Calculated properties

Q: What does r2SCAN give for Al2B2CoMn2 in Cmmm?
A: The computed band gap is 0.00 eV.

Task: estimate the Boltzmann equation in the hybrid HSE06, with Se's mass set to 127.6 result for wurtzite MgSe in P63mc (temperature: 300, mass of: Se, mass: 127.6).
Answer: mean lattice thermal conductivity at 300 K by the Boltzmann equation in HSE06, with one element's mass changed 21.73 W/(m K), lattice thermal conductivity in its best direction at 300 K by the Boltzmann equation in HSE06, with one element's mass changed 24.88 W/(m K), lattice thermal conductivity in its worst direction at 300 K by the Boltzmann equation in HSE06, with one element's mass changed 20.15 W/(m K), ratio of the best direction's lattice thermal conductivity to the worst's at 300 K by the Boltzmann equation in HSE06, with one element's mass changed 1.23, mean lattice thermal conductivity with one isotope of each element at 300 K by the Boltzmann equation in HSE06, with one element's mass changed 24.22 W/(m K) and mean width of the phonons, as a share of their frequency, at 300 K by the Boltzmann equation in HSE06, with one element's mass changed 0.82 %

Q: What does HSE06 give for CuGePS in R3m?
A: The computed least direct gap is 0.66 eV, the density is 4.37 g/cm³ and the energy above competing phases is -14 meV/atom.

Task: estimate the r2SCAN result for CaHfPt2 in P4/mmm.
Answer: product of λ and the phonons' mean square energy in r2SCAN 48 meV² and logarithmic mean energy of the phonons that couple 9.2 meV

Task: estimate the G0W0 with spin-orbit coupling result for Al2O7Sn2 in C2/c.
Answer: computed band gap 4.98 eV

Q: What does r2SCAN give for HoPt in Pnma?
A: The volume is 21.5 Å³/atom.

Q: What does HSE06 give for HgGa4Sb4Te in Cm?
A: The volume is 30.1 Å³/atom.

Task: estimate the HSE06 with spin-orbit coupling where it matters, at 300 K result for GaSiTe in R-3m.
Answer: density-of-states mass of the holes in HSE06 0.35 mₑ

Q: What does PBEsol give for NbNi5Cu2 in I4/mmm?
A: The logarithmic mean energy of the phonons that couple is 20.6 meV and the product of λ and the phonons' mean square energy is 58 meV².

Task: estimate the a calculation of effective masses (r2SCAN on HSE06's structure, without spin-orbit coupling) result for AlCdGaSe4 in I-4.
Answer: holes' distance to the next band at their edge 0.00 eV

Task: estimate the r2SCAN+rVV10 result for La3ScO in Pm-3m.
Answer: shear modulus 32 GPa and Young's modulus 82 GPa

Task: estimate the r2SCAN result for Ca7N2Sb3 in I4/mmm.
Answer: density 3.77 g/cm³, energy above competing phases 29 meV/atom, cohesive energy 3.89 eV/atom and states at Fermi level 0.28 per eV per atom

Task: estimate the r2SCAN result for AlReSi in P4/nmm.
Answer: volume 13.5 Å³/atom

Q: What does r2SCAN+rVV10 give for C15 Bi2Cs?
A: The formation energy is -0.40 eV/atom.

Task: estimate the r2SCAN, from the optical spectrum result for NP-LaPdSn.
Answer: plasma energy of the free electrons 2.81 eV

Q: What does HSE06 give for CuTe3TlZr in Cmcm?
A: The computed least direct gap is 0.40 eV, the density is 7.12 g/cm³ and the energy above competing phases is -8 meV/atom.

Task: estimate the r2SCAN+rVV10 result for LiSr3Sn in Cmcm.
Answer: density 3.47 g/cm³, energy above competing phases 61 meV/atom, cohesive energy 2.58 eV/atom and states at Fermi level 0.53 per eV per atom

Task: estimate the HSE06 result for Pb3CdSe4 in Cmmm.
Answer: computed least direct gap 0.66 eV

Q: What does r2SCAN give for AsMg2N3 in Cmc2_1?
A: The lattice thermal conductivity along a at 300 K by the Boltzmann equation in r2SCAN is 39.84 W/(m K), the lattice thermal conductivity along b at 300 K by the Boltzmann equation in r2SCAN is 42.80 W/(m K), the lattice thermal conductivity along c at 300 K by the Boltzmann equation in r2SCAN is 50.54 W/(m K), the free path beyond which half of the heat is carried at 300 K by the Boltzmann equation in r2SCAN is 140.7 nm, the mean lattice thermal conductivity with one isotope of each element at 300 K by the Boltzmann equation in r2SCAN is 45.67 W/(m K) and the share of the heat-carrying phonons' scattering that is by four-phonon collisions at 300 K by the Boltzmann equation in r2SCAN is 2.5 %.

Q: What does HSE06+D3 give for Cd2OTe in I-42d?
A: The volume is 22.9 Å³/atom.

Q: What does r2SCAN+rVV10 give for ZrTi2Bi in Cmcm?
A: The largest atomic moment is 0.69 μB, the magnetisation is 0.00 T, the size of the spin polarisation at Fermi level is 0.00 % and the lead of parallel spins over the best other order is -23 meV per magnetic atom.

Q: What does r2SCAN, with a core hole give for RuSc6Te2 in P-62m?
A: The mean Sc 2p3/2 binding energy with a core hole is 398.55 eV and the range of the Sc 2p3/2 binding energies over the sites is 0.40 eV.

Task: estimate the r2SCAN result for MnSe4Zr2 in C2/m.
Answer: volume 22.3 Å³/atom

Task: estimate the Meep, on r2SCAN+U with the gap of HSE06 result for tetragonal spinel Cr2CuO4.
Answer: wire-grid extinction ratio at 193 nm 17.4 dB and wire-grid transmittance at 193 nm 36 %

Q: What does r2SCAN+rVV10 give for the CeI2Te2(11-2) surface in C2/m?
A: The surface energy is 0.20 J/m2.

Q: What does r2SCAN give for Ca2LuO6Ru in P2_1/c?
A: The density is 6.04 g/cm³, the energy above competing phases is -9 meV/atom and the cohesive energy is 5.93 eV/atom.

Q: What does HSE06 give for Hf3PdC in Cmcm?
A: The computed band gap is 0.00 eV.

Q: What does HSE06 give for Ca4STe3 in P-4m2?
A: The computed band gap is 3.50 eV.

Q: What does Meep, on r2SCAN give for N2YZr in R-3m?
A: The contrast of the mask's dense lines is 99.8 % and the mask's difference in best focus between two pitches is 13.1 nm.

Q: What does r2SCAN+rVV10 give for the kesterite AgCuSe4SnZn(100) surface?
A: The surface energy is 0.68 J/m2.

Q: What does r2SCAN give for Na5Pd2Tl5 in R-3m?
A: The density is 7.82 g/cm³, the energy above competing phases is 29 meV/atom, the cohesive energy is 2.19 eV/atom and the states at Fermi level is 0.37 per eV per atom.

Task: estimate the HSE06 result for Ag2HfTe4Tl2 in C222.
Answer: volume 34.1 Å³/atom